{"compound": "AgCuIn4", "space_group": "Fmmm, orthorhombic", "system": "substitutional Pt impurity at the Cu site, 1 in every 4 substituted", "method": "DFT (PBEsol)", "remark": "doubtful: the average over energy may be far from the value at the Fermi level itself, and can even change the other way", "density of states within about 0.4 eV of the Fermi level [states/eV per atom]": 0.368}
{"compound": "alpha-MoB2", "space_group": "P6/mmm", "system": "Na substituting for Mo, 1 in 18", "method": "DFT (r2SCAN)", "density of states within about 0.4 eV of the Fermi level [states/eV per atom]": 0.451}
{"compound": "Au7Ag2In2", "space_group": "C2/m, monoclinic", "method": "hybrid DFT (HSE06)", "density of states within about 0.4 eV of the Fermi level [states/eV per atom]": 0.246}
{"compound": "B7N5P2", "space_group": "R3m, rhombohedral", "system": "substitutional Si impurity at the P site (site 2 of 2), with 25% silicon", "method": "MS-PBEl", "remark": "doubtful: the result may owe much to the strain of another method's geometry", "density of states within about 0.4 eV of the Fermi level [states/eV per atom]": 0.071}
{"compound": "SnSi5", "space_group": "P3m1", "system": "B substituting for Si (site 1 of 10), 1 in 30", "method": "DFT-LDA", "density of states within about 0.4 eV of the Fermi level [states/eV per atom]": 0.080}
{"compound": "SnHfNb2S8", "space_group": "P2/m, monoclinic", "method": "rVV10", "density of states within about 0.4 eV of the Fermi level [states/eV per atom]": 0.447}
{"compound": "GeSi3C3Sn", "space_group": "P3m1, trigonal", "system": "neutral C-site vacancy (site 2 of 6), 48-atom simulation cell", "method": "hybrid DFT (HSE06)", "density of states within about 0.4 eV of the Fermi level [states/eV per atom]": 0.100}
{"compound": "ZrV4W", "space_group": "F-43m, cubic", "system": "neutral W-site vacancy, 24-atom simulation cell", "method": "DFT (r2SCAN)", "density of states within about 0.4 eV of the Fermi level [states/eV per atom]": 1.188}
{"compound": "LaPd4Ga", "space_group": "Cmmm, orthorhombic", "system": "substitutional In impurity at the Ga site, 1 in every 6 substituted", "method": "hybrid DFT (HSE06)", "density of states within about 0.4 eV of the Fermi level [states/eV per atom]": 0.277}
{"compound": "Y2Pt3AuGa4", "space_group": "P-4m2", "method": "AM05", "density of states within about 0.4 eV of the Fermi level [states/eV per atom]": 0.531}
{"compound": "A15 Nb3In", "system": "substitutional Re impurity at the In site, 1 in every 8 substituted", "method": "DFT-LDA", "density of states within about 0.4 eV of the Fermi level [states/eV per atom]": 1.172}
{"compound": "NbPtAg4", "space_group": "P2/m, monoclinic", "method": "LDA (VWN)", "density of states within about 0.4 eV of the Fermi level [states/eV per atom]": 0.668}
{"compound": "Sr2Ag4ZnSn3", "space_group": "P-4m2", "system": "neutral Ag vacancy (site 3 of 3), 30-atom cell", "method": "hybrid DFT (HSE06)", "density of states within about 0.4 eV of the Fermi level [states/eV per atom]": 0.384}
{"compound": "NiAl2O4", "space_group": "I41/amd, tetragonal", "method": "AM05+U", "remark": "doubtful: the cells may be in different spin or electronic states, so their differences needn't come from the stated change", "density of states within about 0.4 eV of the Fermi level [states/eV per atom]": 0.431}
{"compound": "BaSr3Au8Al4Sn4", "space_group": "I4mm, tetragonal", "method": "DFT (r2SCAN)", "remark": "doubtful", "density of states within about 0.4 eV of the Fermi level [states/eV per atom]": 0.392}
{"compound": "K3Ag2F7", "space_group": "Ccce, orthorhombic", "system": "substitutional Zn impurity at the Ag site, 1 in every 4 substituted", "method": "vdW-DF2", "density of states within about 0.4 eV of the Fermi level [states/eV per atom]": 0.241}